Simulation summary

At the HSE06 hybrid DFT level, wurtzite MgTe in P63mc (-1% uniaxial strain along [11-20]) shows a lowest optical phonon at the zone centre (negative if imaginary) of 40.72 cm⁻¹.
At the MACE-MPA-0 (machine-learned potential) level, Ga5NAs4 in I-4 shows a lowest optical phonon at the zone centre (negative if imaginary) of 85.99 cm⁻¹.